columbite-type SnO2 by DFT (PBE) => formation energy -1.62 eV/atom; vs expt.: SnO2 (P42/mnm): formation enthalpy = -138.7 kcal/mol (298 K, CO/CO2 equilibrium)